formula; symmetry; case; theory; remark; result; lab value
trigonal Ba₂Rh; P3̄m1; -; GGA-PBEsol; -; Debye temperature from elastic constants 95.25 K; -
rhombohedral Pb₂Sn₂SeTe₃; R3m; -; HSE06; without LO-TO splitting; top zone-centre optical mode 142 1/cm; -
tetragonal Mg₂SnSiN₄; I4̄2m; -; GGA-PBEsol; -; CBM effective mass 0.23 m₀; -
TaRhSn; F-43m; +4.5% biaxial strain in the (001) plane, other dimensions held; GGA-PBEsol; -; computed band-gap energy 0.84 eV; -
tetragonal CaPtSiGe₂; I4mm; ε_biax = +1.2% in the (110) plane; PET-OMat-S (machine-learned potential); -; "energy relative to the unstrained structure 2.113 meV per atom; mean biaxial stress (tension positive) 1.331 GPa"; -
monoclinic Li₂NaInI₄; P2/m; -; MVS; -; harmonic average of the effective mass of holes over crystal directions 0.851 m₀; -
monoclinic LaSb₂; P2₁/c; -; HSE06; -; computed band-gap energy 0.00 eV; LaSb2 (Cmce): band gap = 0 eV (a metal, no gap)
monoclinic Ga₂TeSSe; Cc; -; revTPSS; doubtful: it includes the strain energy of another functional's geometry; formation energy from the elements -0.51 eV per atom; -